DFT results

AlH2(Me-amd) adsorbed on Al-terminated Ni2Al3(10-11), Me-amd: N,N'-dimethylacetamidinate by detailed balance with unit sticking on RPBE//rev-vdW-DF2 (remark: the same calculation in rev-vdW-DF2 missed its lab check on binding energies) => log10 of the rate constant for desorption in s⁻¹ at 200 °C 8.5, log10 of the rate constant for desorption in s⁻¹ at 300 °C 10.7, log10 of the rate constant for desorption in s⁻¹ at 400 °C 12.2